Calculated properties

DD-RSH-CAM gives Ba-site W in tetragonal barium titanate (remark: the perfect host is probably unstable at 0 K; this charge state isn't settled) a nearest-neighbour distance d_NN of W (neighbour: O), charge +4 of 1.80 angstrom, a displacement of W from the lattice site in charge state +4 of 1.03 angstrom, a nearest-neighbour distance d_NN of W (neighbour: O), charge +3 of 1.77 angstrom, a displacement of W from the lattice site in charge state +3 of 1.07 angstrom, a nearest-neighbour distance d_NN of W (neighbour: O), charge +2 of 1.97 angstrom and a displacement of W from the lattice site in charge state +2 of 1.01 angstrom. rev-vdW-DF2//r²SCAN+rVV10 predicts that a restructured amorphous SiO₂ surface bearing OH groups following uptake of 1.4 HCl per nm² (1.45 nm² supercell) (remark: a rebuilt layer, which a real surface needn't reach; one patch of a glass that a learned potential made) has a vacuum level offset between the modified and unmodified surfaces (modified minus unmodified), referenced to the bulk-like region of the slab of 0.65 eV. RPBE ΔSCF on r²SCAN+rVV10 geometries gives a Mo atom (in Cl3MoO; bonded to O and 3 Cl, and to 2 Ru of the surface) of reacted MoOCl4 (split into Cl3MoO (on Al and Ru) and Cl (on Al and Ru)) on bare RuAl(110) surface (at a coverage of 1.00/nm²) (remark: not checked against measurements; other products may be lower; less sure for a transition metal in a compound) a ΔBE(Mo 3d5/2) vs. Mo bonded to O and 4 Cl in MoOCl₄(g) (adsorbate-free surface work function added) of -5.85 eV. PBEsol ΔSCF on r²SCAN+rVV10 geometries predicts that a C atom (bonded to 3 H and Ga; C-Ga 1.97 Å) of intact adsorbed GaMe3 on surface-hydroxylated m-HfO₂(1̄11) (2.3 OH_t and 2.3 OH_br per nm²) (at a coverage of 0.76/nm²) (remark: not checked against measurements) has a ΔE_B(C 1s) relative to gas-phase TMGa (C bound to 3 H and Ga) of -1.28 eV. HSE06-D3(BJ)//r²SCAN+rVV10 predicts that the reaction Zr(THF)* + 4 F* → Zr vacancy + ZrF4(THF)(g) at a top Zr atom (originally bonded to 6 F) on β-ZrF4(100) (1.54 nm² cell) (remark: not checked against measurements) has an etch product desorption energy of 3.67 eV. r²SCAN-D4//ωB97X-D3(BJ) gives the gas-phase dissociative ionization e⁻ + GaMe2(O2CH) → GaMe(O2CH)⁺ + CH3 + 2 e⁻ (remark: not checked against measurements) a reaction threshold energy from thermochemistry at 0 K of 9.88 eV. rev-vdW-DF2 predicts that O substituting for one Co atom at a depth of 0.9 Å in Co/Si-terminated CoSi(100) (O moves off-site on relaxation) (remark: this method missed its lab check on pure metals; the clean slab may be magnetic) has an E_sub (O vs. H₂O(g) − H₂(g), Co vs. FM solid Co) of 0.50 eV. HSE06 on r²SCAN geometries predicts that an In atom (bonded to 6 O; to 5 O without the defect; 3.98 Å from the defect) at an O vacancy holding one H (charge -1; as H on metal; the missing O was bonded to 1 In and 2 Zn; nearest metals Zn at 1.2 Å, In at 1.9 Å, Zn at 2.1 Å, Ga at 3.1 Å and Zn at 3.7 Å) in amorphous InGaZnO₄ with a low mass density of 5.53 g cm⁻³ (remark: such values missed their lab check, which had only other elements; a learned potential made the glass; metals trap two of the electrons, and in HSE06 such forms are almost never as stable as charge +1; includes a lasting rearrangement of the glass) has a ¹¹⁵In quadrupole coupling C_Q (eQV_zz/h) of 227 MHz.